Computed values

According to SOGGA11, HfTeHI [R3m, #160] (+4.5% shear strain between [1-100] and [0001]) (remark: doubtful) has an effective mass of electrons of 0.72 m_0.
At the GW (G0W0@r2SCAN) level, calcium potassium iodide (CaK₂I₄) [C2/m, #12] shows a calculated electronic band gap of 6.2 eV.